[DFT-r2SCAN] Rb₂PbCd₂S₄ [No. 12]: V/N = 28.7 A^3/atom